DFT results

With DFT (r2SCAN), we obtain for In5Ga2As2Sb5 (R3m) (at 1 GPa) a length of lattice vector a of 4.433 Å, a unit cell dimension c of 76.21 Å, a crystal density of 5.655 g/cc, a mean nearest-neighbour (NN) spacing of 2.667 Å, a distance from indium to the closest atom in its first coordination shell of 2.628 Å and a maximum distance from In to its first-shell neighbors of 2.830 Å.
Calculations on Ca2AgGe2 (C2/m) with DFT (r2SCAN) yield a density of states N(E) averaged over approximately EF ± 0.2 eV of 0.306 states/eV per atom.